crystal & space group & method & theoretical energy band gap [eV] \\
\hline
C16H16N2OS & P-1 & HSE06 & 3.28 \\
KFeRhSe3 & P-1 & HSE06 & 1.30 \\
Cs2SrZn3F12 & R-3m & HSE06 & 0.00 \\
Rb3Ac2PuSe6 & C2/m & HSE06 & 2.68 \\
BaAg2GeSe2S2 & C2 & HSE06 & 1.24 \\
Cs2KLaBr6 & P21/c & HSE06 & 5.82 \\
LaPdSbO6 & P-31c & HSE06 & 3.63 \\
Cs2RbAg2Br7 & I4/mmm & r2SCAN+rVV10 & 0.00 \\
Rb3Tl3AgCl8 & C2/m & HSE06 & 0.96 \\
CmVO3 & Pnma & r2SCAN+U & 0.76 \\
LaYTe3 & Pnma & HSE06 & 0.61 \\
Rb2TlCo2F7 & Imm2 & r2SCAN+U & 3.94 \\